Simulation summary

monoclinic CdMgSSe in Pm, #6 | HSE06 | shortest nearest-neighbor distance: 2.452 Å
tetragonal LiNaPo in P4/nmm, #129, antimony-on-polonium substitution, 1 in 8 | r²SCAN | energy of substitution: 1.85 eV
Ni8P in I4/mmm, (110) surface, 10.3 Å film | PBEsol | average nearest-neighbor distance: 2.362 Å | film thickness (nucleus to nucleus): 8.393 Å | shortest nearest-neighbor distance: 2.314 Å
Y6BiP2Te3 in P-1, Sc substituting for Y (next to 1 Bi, 2 P and 3 Te), 1 in 18 | r²SCAN | energy of substitution: 0.66 eV